Calculated properties

Q: What does GGA-PBEsol give for Hf2ZrV2Se10 (#160)?
A: The formation enthalpy is -0.76 eV per atom.

Task: estimate the GGA-PBE result for NaLaMn2O6 (#123) (ferromagnetic (001) planes stacked antiferromagnetically).
Answer: theoretical energy gap 0.29 eV

Task: estimate the GGA-PBEsol result for SrYIr4C4 (F222).
Answer: formation enthalpy 0.11 eV per atom

Q: What does SCAN give for cubic lead titanate (#221) (initialized in Pm-3m symmetry)?
A: The theoretical direct gap Eg,dir is 2.010 eV.

Task: estimate the GGA-PBE result for Sr2PtSeO6 (#87) (in the Sr2PtTeO6 lattice) (remark: doubtful: the gap is so narrow that the bands may be crossed or inverted).
Answer: theoretical energy gap 0.08 eV

Task: estimate the GGA-PBEsol result for HfSi2N3 (I4/mmm).
Answer: DOS within ~0.2 eV of EF 0.444 states/eV per atom

Task: estimate the LDA result for Li2TaSbO6 (#146) (+0.5% isotropic strain within the (0001) plane).
Answer: lattice constant a 5.109 Å, unit-cell edge length c 13.56 Å, ρ 6.704 g/cm³, average distance from each atom to its closest neighbor 1.955 Å, shortest Sb–X distance (X in the first shell) 1.959 Å and longest Sb–X distance (X = first-shell neighbor) 2.000 Å

Q: What does r²SCAN+rVV10 give for Ag2Ga (P-62m) (remark: doubtful)?
A: The DOS within ~0.2 eV of EF is 0.284 states/eV per atom.

Q: What does rVV10 give for ordered SnS0.5Se0.5 (#31)?
A: The atomic volume is 27.5 A^3/atom.

Task: estimate the GGA-PBE result for ZnIn2 (I4/mcm) (+0.8% uniaxial strain along [001]).
Answer: atomic volume 23.1 A^3/atom

When Zr3N4 (I-43d) is measured, the band gap is 1.6 eV (cubic Th3P4 type, direct; spectroscopy combined with theory, soft X-ray spectroscopy).
Task: estimate the HSE06@PBE result for c-zirconium(IV) nitride (#220).
Answer: theoretical energy gap 1.90 eV

Q: What does MACE-MPA-0 (machine-learned potential) give for niobium carbide (NbC) (#187) (in the NbN lattice)?
A: The C44 is 51.90 GPa.